First-principles data

When the Σ35 (513)[11-2] symmetric tilt grain boundary in fcc Au is calculated with DFT (r2SCAN), the minimum Au–Au separation is 2.72 Å.